Simulation summary

crystal, symmetry, case, theory, remark, calculated band-gap energy [eV]
Hf2Si, -, "(100) film, about 10 Å thick, with Nb for the outermost Hf", vdW-DF-cx, -, 0.00
Sr2Ca2SbBiO, I4mm, "(100) surface, 4.8 Å film", LDA, -, 1.07
ScSeS, P-1, -, HSE06, -, 2.04
MgPt2Si2, C2/m, -, r2SCAN, -, 0.00
Al2BP2As, P3m1, "(11-20) slab, slab thickness = 3.7 Å", PBEsol+D3(BJ), -, 1.64
Ti3WRu4, R-3m, "(11-20) surface, 6.5 Å film", HSE12s, -, 0.00
AgCd2GaO4, I-42m, -, HSE06, doubtful, 1.09
Cs4Pb2Cl4I3Br, Amm2, -, HSE06, -, 3.27
CuAu5Sn4, -, "(110) thin film, approximately 12 Å thick, with In on the outermost Sn sites", PBEsol, -, 0.00
W2S3Se, Cm, "free-standing 2D crystal, 2 layers thick", LDA, -, 1.17
SrLaPd2As2, P-3m1, -, r2SCAN, -, 0.00
Zr2ZnAl, I4/mmm, "(100) slab, slab thickness = 4.3 Å", HISS, -, 0.00
MgGa5, C2/m, "(110) slab, slab thickness = 3.7 Å", LDA, -, 0.00
MgBe2S3, Cc, "(010) slab, slab thickness = 16.4 Å", HLE17, -, 4.46
Ga4Al2P4SbAs, Cmmm, -, HSE06, -, 0.00
Zr2Ta3Ir, P6_3/mmc, "(10-10) slab, slab thickness = 14.3 Å", PBEsol, -, 0.00
GaSF, Pnnm, "free-standing 2D crystal, 3 layers thick", r2SCAN+D3(BJ), -, 3.97
Si2C, I-4m2, "(100) slab, slab thickness = 8.1 Å", PBEsol, -, 0.00
AlGeO3, P-31m, "(10-10) slab, slab thickness = 12.6 Å", HSE06, -, 4.66
Ca2Zn3In, Cm, "(010) slab, slab thickness = 6.8 Å", HSE06, -, 0.00
Pb4SSe2Te, P4/mmm, -, HISS+SOC, doubtful: the gap is so narrow that the bands may be crossed or inverted, 0.06
LaAuGaAl2, -, "(100) thin film, ~9 Å thick ({100} of the parent tetragonal lattice)", HSE12s, -, 0.00
CuFe4Pd2Ni, P4/mmm, -, r2SCAN, -, 0.00
SrMgPd, Pnma, "(100) surface, 15.0 Å film", LDA, -, 0.00